Calculated properties

* C17H12FNO in P-1: r²SCAN+rVV10 hole effective mass at 10 degrees from the crystallographic a direction 1.7 m_0, hole effective mass at 16° from the c* axis 4.6 m_0, effective mass of holes at 4° to the ac-plane normal 46 m_0
* Er₃O₂F₅ in Pnma: DFT-r2SCAN hole effective mass along the a axis 0.85 m_0, mh* along c 20 m_0
* Cs₂LiInBr₆ in R-3m: r²SCAN+rVV10 effective mass of holes in the a–b plane 2.1 m_0, mh* along c 6.1 m_0
* Ti2O(AsO4)2·H2O in C2: DFT-r2SCAN hole effective mass along the a axis 3.2 m_0, hole mass along the b-axis 3.6 m_0, hole effective mass perpendicular to the ab plane 7.8 m_0
* tetraphosphorus hexaoxide in P2₁/m: r²SCAN+rVV10 hole effective mass at 2° from the a* axis 3.7 m_0, hole mass along the b-axis 4.8 m_0, effective hole mass along a direction tilted 2° from the c axis 8.6 m_0
* Na₂AgPaSe₄ in P2/m: r²SCAN+rVV10 hole effective mass at 10 degrees from the crystallographic a direction 0.42 m_0, hole mass along the b-axis 1.0 m_0, hole effective mass at 10° from the c* axis 3.1 m_0
* NaYSi₂O₆ in P2₁/c: DFT-r2SCAN hole effective mass at 15 degrees from the crystallographic a direction 3.9 m_0, hole effective mass at 15° from the c* axis 6.6 m_0, hole mass along the b-axis 14 m_0
* Cs₂NbI₂Br₄ in I4/mmm: r²SCAN+rVV10 effective mass of holes in the a–b plane 1.7 m_0, mh* along c 1.4 m_0
* TaAsO₄ in Pnna: DFT-r2SCAN hole effective mass along the a axis 2.0 m_0, mh* along c 4.9 m_0, hole mass along the b-axis 13 m_0
* C₆H₈O₄Zn in P2/c: r²SCAN+rVV10 hole effective mass at 20° from [10−1] 4.6 m_0, hole mass along the b-axis 5.6 m_0, hole effective mass at 10° from [101] 9.2 m_0
* zinc hexafluorogermanate in R-3: DFT-r2SCAN effective mass of holes in the a–b plane 8.2 m_0, mh* along c 5.4 m_0
* Cu3(SeO3)2F2 in C2/m: r²SCAN+rVV10 hole mass along the b-axis 6.6 m_0, hole effective mass at 9° from the c* axis 12 m_0, hole effective mass at 9 degrees from the crystallographic a direction 34 m_0
* La3PuO8 in Cmcm: DFT-r2SCAN mh* along c 2.8 m_0, hole mass along the b-axis 4.9 m_0, hole effective mass along the a axis 6.2 m_0
* CaDyCuTe₃ in P2₁/m: r²SCAN+rVV10 hole mass along the b-axis 0.22 m_0, hole effective mass at 21° from [101] 2.1 m_0, hole effective mass at 12° from [10−1] 6.6 m_0
* Ca₂ZnMoO₆ in P2₁/c: DFT-r2SCAN hole effective mass at 3° from the c* axis 1.7 m_0, hole mass along the b-axis 2.6 m_0, hole effective mass at 3 degrees from the crystallographic a direction 2.9 m_0
* ZrV₂F₈ in C2/m: r²SCAN+U mh* along c 2.6 m_0, hole mass along the b-axis 43 m_0